1. α-aluminum(III) oxide in R-3c, Ca(Al)–Hf(Al) pair, charge +2, spin 1, about C1 symmetry, nucleus: Al with 6 O at 1.79 to 2.16 Å, 5.86 Å from the atom with the most spin: HSE06 (remark: the isotropic part lacks core polarization) isotropic ²⁷Al hyperfine coupling a -12.0 MHz, axial ²⁷Al hyperfine coupling b (A∥ = a + 2b) 0.28 MHz
2. aluminium nitride, C(N)–Li(Al) pair, charge 0, spin 1/2, about Cs symmetry, nucleus: Al with 3 N at 1.84 to 2.01 Å, 1 C at 1.90 Å and 2 Al at 2.53 Å, 1.9 Å from the atom with the most spin: DD-PBE0 on HSE06 geometries (remark: this charge is never the stable one; the isotropic part lacks core polarization) isotropic ²⁷Al hyperfine coupling a -33.4 MHz, axial ²⁷Al hyperfine coupling b (A∥ = a + 2b) -0.61 MHz